First-principles data

When Ca2As2Te (I4/mmm) is calculated with r²SCAN+rVV10, the minimum As–As interatomic distance is 2.78 Å, the minimum Ca–As interatomic distance is 3.03 Å and the minimum Ca–Te interatomic distance is 3.30 Å.